Calculated properties

[r²SCAN+rVV10, by a search for non-collinear orders] Li4MnTe3 in P-3m1: net moment with spins free to turn = 0.00 μB per formula unit
[r²SCAN+U] NiV2O5 in C2/c: shear modulus = 67 GPa, Young's modulus = 174 GPa
[DFT (r2SCAN)] ScVN2 in Fd-3m: volume = 10.1 Å³ per atom
[DFT-PBEsol] Ti12Mn12N5 in F-43m, (311) surface: surface energy = 2.82 J/m²